Calculated properties

amorphous Al2O3 with 7.2×10¹⁴ OH/cm², MoOF4 adsorbed, A = 1.11 nm², P = 10 Pa / transition-state theory on optB88-vdW//r2SCAN+rVV10 (remark: not checked against measurements; one patch of a glass that a learned potential made; the reference surface relaxed to a lower form; the slab has a lower form) / log10 of the equilibrium fractional coverage by the intact molecule, ignoring reactions (250 °C) 0.0
clean Cu(111) surface, H2O adsorbed on a full inhibitor layer of acetylacetone (enol) (bound by Hacac → C5H7O2* + ½ H2; 2.7 per nm²), A = 1.48 nm², P = 10 Pa / transition-state theory on r2SCAN+rVV10 (remark: this method missed its lab check on layers' densities and losses; includes a rearrangement of the surface) / log10 of the equilibrium fractional coverage by the intact molecule, ignoring reactions (250 °C) -5.8
amorphous SiO2 with a methylated surface, used as a model of SiOCH, having 2.8 Si-CH3 and 1.4 OH per square nanometer, (1-ethyl-1,4-cyclohexadiene)(ethylbenzene)ruthenium adsorbed, A = 1.45 nm², P = 10 Pa / transition-state theory on r2SCAN+rVV10 (remark: not checked against measurements; one patch of a glass that a learned potential made; the slab may have a lower form) / log10 of the equilibrium fractional coverage by the intact molecule, ignoring reactions (250 °C) -6.7
clean W(110) surface, tetrakis(dimethylamido)hafnium adsorbed on a full inhibitor layer of iodoethane (bound by EtI → C2H4* + I* + ½ H2; 2.7 per nm²), A = 1.48 nm², P = 10 Pa / transition-state theory on r2SCAN+rVV10 (remark: not checked against measurements; with estimated vibrations) / log10 of the equilibrium fractional coverage by the intact molecule, ignoring reactions (250 °C) -8.2
amorphous HfO2 with 6.7×10¹⁴ OH/cm², MoCl5 adsorbed on a full inhibitor layer of butanethiol (bound by BuSH + OH* → C4H9S* + H2O; 3.3 per nm²), A = 1.19 nm², P = 10 Pa / transition-state theory on optB88-vdW//r2SCAN+rVV10 (remark: not checked against measurements; one patch of a glass that a learned potential made; with estimated vibrations) / log10 of the equilibrium fractional coverage by the intact molecule, ignoring reactions (400 °C) -3.0
β-Si3N4(0001) with surface group densities of 6.0 nm⁻² (OH) and 6.0 nm⁻² (NH), tris(acetylacetonato)ruthenium adsorbed, A = 1.50 nm², P = 10 Pa / transition-state theory on r2SCAN+rVV10 (remark: not checked against measurements; a lower, reacted state exists; the slab has a lower form) / log10 of the equilibrium fractional coverage by the intact molecule, ignoring reactions (250 °C) -7.3
hydroxylated monoclinic ZrO2(-111), with 4.5 bridging OH per nm², tricarbonyl(2,3-dimethylbutadiene)ruthenium adsorbed, 1.33 nm² cell, gas at 10 Pa / transition-state theory on ωB97M-V//r2SCAN+rVV10 (remark: not checked against measurements) / log10 of the equilibrium fractional coverage by the intact molecule, ignoring reactions (250 °C) -5.0
amorphous Ta2O5 with 4.7×10¹⁴ OH/cm², HfCl4 adsorbed on a full inhibitor layer of acetic acid (bound by AcOH + OH* → C2H3O2* + H2O; 3.9 per nm²), A = 1.27 nm², P = 10 Pa / transition-state theory on HSE06-D3(BJ)//r2SCAN+rVV10 (remark: not checked against measurements; one patch of a glass that a learned potential made; the slab has a lower form; with estimated vibrations) / log10 of the equilibrium fractional coverage by the intact molecule, ignoring reactions (250 °C) 0.0
pristine TiN(100), bis(tert-butylimido)bis(dimethylamido)molybdenum adsorbed on a full inhibitor layer of 3-hexyne (bound by hexyne → C6H9* + ½ H2; 2.8 per nm²), A = 1.78 nm², P = 10 Pa / transition-state theory on optB88-vdW//r2SCAN+rVV10 (remark: not checked against measurements; its electronic state is in doubt; with estimated vibrations) / log10 of the equilibrium fractional coverage by the intact molecule, ignoring reactions (250 °C) -7.3
clean Ru(0001) surface, RuO4 adsorbed on a full inhibitor layer of butanethiol (bound by BuSH → C4H9S* + ½ H2; 5.7 per nm²), A = 1.57 nm², P = 10 Pa / transition-state theory on r2SCAN+rVV10 (remark: not checked against measurements; each molecule is taken to wait as the bound ion; it binds more strongly between the inhibitors; the adsorbed precursor is ionized, so this holds only at about one per cell; with estimated vibrations) / log10 of the equilibrium fractional coverage by the intact molecule, ignoring reactions (250 °C) -0.5
clean Mo(110) surface, tris(tert-butoxy)(hydroxy)silane adsorbed, A = 1.12 nm², P = 10 Pa / transition-state theory on r2SCAN+rVV10 (remark: crowded by its periodic images; the adsorbed molecule has a nearly broken bond) / log10 of the equilibrium fractional coverage by the intact molecule, ignoring reactions (250 °C) 0.0
bare C54-TiSi2(001), MoCl5 adsorbed on a full inhibitor layer of acetylacetone (enol) (bound by Hacac → C5H7O2* + H*; 2.6 per nm²), less one molecule per cell,, 1.57 nm² cell, gas at 10 Pa / transition-state theory on r2SCAN+rVV10 (remark: not checked against measurements; the slab has a lower form; with estimated vibrations) / log10 of the equilibrium fractional coverage by the intact molecule, ignoring reactions (400 °C) 0.0
amorphous TiO2 with 4.1 OH per nm², (ethylcyclopentadienyl)(pyrrolyl)ruthenium adsorbed, 1.46 nm² cell, gas at 10 Pa / transition-state theory on r2SCAN+rVV10 (remark: not checked against measurements; one patch of a glass that a learned potential made) / log10 of the equilibrium fractional coverage by the intact molecule, ignoring reactions (250 °C) 0.0
amorphous Si2N2O functionalized with NH2 at 1.7/nm², OH at 3.4/nm² and NH at 3.4/nm², HfCl4 adsorbed, A = 1.18 nm², P = 10 Pa / transition-state theory on ωB97M-V//r2SCAN+rVV10 (remark: not checked against measurements; includes a surface proton's move; one patch of a glass that a learned potential made; the slab has a lower form) / log10 of the equilibrium fractional coverage by the intact molecule, ignoring reactions (250 °C) 0.0